Calculated properties

According to PBE+D3(BJ), Hf2S2SeTe (space group P3m1) (biaxially strained by +1.2% in the (0001) plane) has a theoretical band-gap energy of 0.0 eV.

According to GW (G0W0@PBE), 2H-tungsten disulphide (0.5 GPa) has a theoretical band-gap energy of 1.4 eV. Experimentally, WS2 (2H, P63/mmc) at ambient pressure has a band gap of 1.3 eV (bulk).

At the PBE+D3(BJ) level, ordered AlAs0.5P0.5 (space group P-4m2) (-3% strain applied along the [001] axis) shows a theoretical band-gap energy of 1.2 eV.

At the PBEsol level, KSrZrNbO6 (space group P4/nmm) (+2.25% biaxial strain in the (001) plane, other dimensions held) shows a theoretical band-gap energy of 1.0 eV.

According to rSCAN, ordered Hf0.5Zr0.5O2 (space group Pc) has a theoretical band-gap energy of 4.4 eV.

According to HSE06@PBE, silicon carbide (SiC) (space group Imm2) has a theoretical band-gap energy of 1.2 eV. When SiC (4H, P63mc) is measured, the band gap is 3.23 eV (300 K).

At the HSE06 level, InGaPAs (space group Pmm2) shows a theoretical band-gap energy of 0.9 eV.

According to r2SCAN, CdCaAsI (space group Pmm2) (1 GPa) has a theoretical band-gap energy of 1.4 eV.